First-principles data

| Compound | Symmetry | Case | measured | Method | Remark | Result |
|---|---|---|---|---|---|---|
| hexagonal CsSmS$_{2}$ | P6$_{3}$/mmc, No. 194 | conduction electrons | - | r2SCAN+SOC | - | absolute Seebeck coefficient S(T = 300 K) at doping level N = 1e+21 cm⁻³ -39 μV/K |
| GaAl3As4 | P-43m | interstitial Al, in the growth that favours it most | - | r2SCAN with HSE06 band edges | further charges may be stable | E$_{f}$(q = +1, E$_{F}$ = E$_{VBM}$) 1.57 eV |
| tetragonal MgAgAu$_{2}$ | I4/mmm, No. 139 | gold-197 Mössbauer spectra | - | r2SCAN meta-GGA | - | nuclear quadrupole splitting of Au 0.68 mm/s; zz component of the Au electric-field-gradient tensor in its principal axis system 6.36 ×10²¹ V/m²; asymmetry parameter η of the Au EFG tensor 0.00 |
| tetragonal Ba$_{2}$IrInN | P4/mmm, No. 123 | - | - | r2SCAN+rVV10 | - | modulus of the iridium nuclear quadrupole coupling e²Qq/h 1157 MHz; highest nuclear quadrupole resonance frequency of iridium 579 MHz; zz component of the In electric-field-gradient tensor in its principal axis system 1.30 ×10²¹ V/m²; asymmetry parameter η of the In EFG tensor 0.65 |
| monoclinic Ba$_{2}$GaGeN | P2$_{1}$/m, No. 11 | germanium-on-gallium antisite ($\mathrm{Ge_{Ga}}$), in the growth regime where the defect forms most readily | - | r2SCAN+rVV10 with HSE06 band edges | further charges may be stable | formation energy (E$_{F}$ = E$_{g}$/2) 0.12 eV |
| LiOH·H2O | C2/m | at 300 K | - | r2SCAN+rVV10 | - | a-axis lattice thermal conductivity 6.2 W/m-K; lattice contribution to the b-axis thermal conductivity 7.0 W/m-K; c-axis lattice thermal conductivity 6.4 W/m-K |
| monoclinic Bi$_{6}$ZnO$_{7}$(PO$_{4}$)$_{2}$ | C2, No. 5 | native oxygen interstitial ($\mathrm{O_{i}}$) | - | r2SCAN with HSE06 band edges | - | trap level E$_{t}$ − E$_{v}$ (3+/2+) 0.80 eV |
| tetragonal K$_{2}$AgAuH$_{6}$ | I4/mmm, No. 139 | gold-197 Mössbauer spectra | - | r2SCAN meta-GGA | - | nuclear quadrupole splitting of Au 7.81 mm/s; zz component of the Au electric-field-gradient tensor in its principal axis system 73.6 ×10²¹ V/m²; asymmetry parameter η of the Au EFG tensor 0.00 |
| La2Mn2C3 | C2/m | - | - | r2SCAN+SOC | - | orbital magnetic moment of manganese with spins along [−0.35 0 1] -0.001 μ_B; m$_{orb}$(Mn) for M ∥ b 0.004 μ_B |
| RhAu2Zn6 | C2/m | - | - | r2SCAN meta-GGA | - | zz component of the Au electric-field-gradient tensor in its principal axis system -8.98 ×10²¹ V/m²; asymmetry parameter η of the Au EFG tensor 0.25; modulus of the gold nuclear quadrupole coupling e²Qq/h 119 MHz; highest nuclear quadrupole resonance frequency of gold 60.0 MHz |
| MgZn2O3 | Imm2 | Cl on O's site, site 4d at 0 0.17 0.75, in the growth that favours it most | - | r2SCAN with HSE06 band edges | further charges may be stable | formation energy (E$_{F}$ = E$_{g}$/2) -0.01 eV |
| HgI3 | C2 | - | - | r2SCAN+rVV10 | - | zz component of the Hg electric-field-gradient tensor in its principal axis system 9.94 ×10²¹ V/m²; asymmetry parameter η of the Hg EFG tensor 0.61; modulus of the mercury nuclear quadrupole coupling e²Qq/h 93.1 MHz; highest nuclear quadrupole resonance frequency of mercury 49.4 MHz |
| Sc2Se3 | Fddd | holes | - | HSE06+SOC | - | absolute Seebeck coefficient S(T = 300 K) at doping level N = 1e+21 cm⁻³ 22 μV/K |
| orthorhombic Y$_{2}$W$_{3}$O$_{12}$ | - | conduction electrons | - | r2SCAN+SOC | - | absolute Seebeck coefficient S(T = 300 K) at doping level N = 1e+21 cm⁻³ -53 μV/K |
| LaAuIn2 | I4/mmm | 197Au Mössbauer spectrum | - | r2SCAN meta-GGA | - | nuclear quadrupole splitting of Au -0.31 mm/s; zz component of the Au electric-field-gradient tensor in its principal axis system -2.88 ×10²¹ V/m²; asymmetry parameter η of the Au EFG tensor 0.00 |
| tetragonal RbAu$_{4}$Ga$_{4}$ | I4/m, No. 87 | - | - | r2SCAN meta-GGA | - | modulus of the gold nuclear quadrupole coupling e²Qq/h 451 MHz; highest nuclear quadrupole resonance frequency of gold 226 MHz |
| Pd3AgAu | C2/m | 197Au Mössbauer spectrum | - | r2SCAN meta-GGA | - | nuclear quadrupole splitting of Au -0.30 mm/s; zz component of the Au electric-field-gradient tensor in its principal axis system -2.76 ×10²¹ V/m²; asymmetry parameter η of the Au EFG tensor 0.50 |
| monoclinic AuAsP$_{2}$O$_{8}$ | C2/m, No. 12 | gold-197 Mössbauer spectra | - | r2SCAN meta-GGA | - | nuclear quadrupole splitting of Au -2.93 mm/s; zz component of the Au electric-field-gradient tensor in its principal axis system -27.6 ×10²¹ V/m²; asymmetry parameter η of the Au EFG tensor 0.10 |
| orthorhombic RuTe$_{2}$ | - | hydrogen interstitial ($\mathrm{H_{i}}$) | - | HSE06 hybrid DFT | - | trap level E$_{t}$ − E$_{v}$ (+/-) 0.77 eV; trap depth E$_{c}$ − E$_{t}$ (+/-) 0.31 eV |
| copper niobium sulfide (110) (P$\bar{4}$3m) on top of sodium oxide (110) (Fm$\bar{3}$m) | - | - | - | r2SCAN+rVV10 | - | potential step due to the interface dipole 3.03 eV |
| cubic ordered In$_{1.5}$Ga$_{0.5}$O$_{3}$ | Ia$\bar{3}$, No. 206 | temperature: 600 K | - | r2SCAN meta-GGA | - | percentage ratio of third-order to harmonic forces under classical thermal sampling 21; percentage of the inverse lifetime of heat-carrying phonons due to four-phonon collisions 7; wave-like tunneling share of κ$_{L}$ in percent 24 |
| orthorhombic LiAlB$_{14}$ | Imma, No. 74 | temperature: 600 K | - | r2SCAN meta-GGA | - | a-axis lattice thermal conductivity 4.2 W/m-K; lattice contribution to the b-axis thermal conductivity 2.3 W/m-K; c-axis lattice thermal conductivity 3.6 W/m-K |
| filled skutterudite CeFe4P12 | Im-3 | on the r2SCAN structure | optical gap = 0.23 eV (filled skutterudite, optical) | G0W0 from r2SCAN, plus r2SCAN's shift by spin-orbit coupling | - | calculated min. direct gap 0.63 eV |
| orthorhombic ZnGaON | Pca2$_{1}$, No. 29 | holmium atom occupying a zinc lattice site ($\mathrm{Ho_{Zn}}$), equilibrated with the crystal's decomposition phases | - | r2SCAN with HSE06 band edges | further charges may be stable | formation energy (E$_{F}$ = E$_{g}$/2) 1.00 eV |
| barium deposited on InAlAs$_{2}$ (001) | - | - | - | r2SCAN meta-GGA | - | interfacial energy -1.71 J m⁻² |
| orthorhombic Fe$_{3}$RhPd$_{4}$ | Pmma, No. 51 | - | - | r2SCAN+SOC | - | magnetocrystalline anisotropy energy per unit volume 0.51 MJ/m³; E$_{MAE}$ 0.12 meV per magnetic atom; anisotropy field B$_{a}$ 1.0 T; dimensionless magnetic hardness (κ) 0.64; theoretical (BH)_max 305 kJ/m³ |
| tetragonal Rb$_{2}$IrBr$_{5}$Cl | I4mm, No. 107 | - | - | r2SCAN+rVV10 | - | size of the spin moment per iridium atom with spin-orbit interaction included 0.14 μ_B; total spin moment M$_{spin}$ with spin–orbit coupling (SOC) 0.26 μB per formula unit |
| monoclinic In$_{7}$Sn$_{3}$ | C2/m, No. 12 | - | - | r2SCAN meta-GGA | - | energy above the hull (EAH) 74 meV/atom |
| hexagonal Cs$_{2}$Rb$_{3}$AuP$_{2}$ | P6$_{3}$/mmc, No. 194 | gold-197 Mössbauer spectra | - | r2SCAN+rVV10 | - | nuclear quadrupole splitting of Au -6.65 mm/s; zz component of the Au electric-field-gradient tensor in its principal axis system -62.7 ×10²¹ V/m²; asymmetry parameter η of the Au EFG tensor 0.00 |
| rhombohedral Hf$_{2}$V$_{3}$Mn | R$\bar{3}$m, No. 166 | - | - | r2SCAN meta-GGA | - | 44 component of the elastic stiffness tensor in Voigt notation 28.3 GPa; 14 component of the elastic stiffness tensor in Voigt notation 2.1 GPa |
| tetragonal CrMn$_{2}$Ir | P4/mmm, No. 123 | iridium-193 Mössbauer spectra | - | r2SCAN meta-GGA | - | nuclear quadrupole splitting of Ir 1.92 mm/s; zz component of the Ir electric-field-gradient tensor in its principal axis system 12.5 ×10²¹ V/m²; asymmetry parameter η of the Ir EFG tensor 0.00 |
| orthorhombic CaAuGa$_{4}$ | Cmcm, No. 63 | gold-197 Mössbauer spectra | - | r2SCAN meta-GGA | - | nuclear quadrupole splitting of Au 0.49 mm/s; zz component of the Au electric-field-gradient tensor in its principal axis system 4.62 ×10²¹ V/m²; asymmetry parameter η of the Au EFG tensor 0.09 |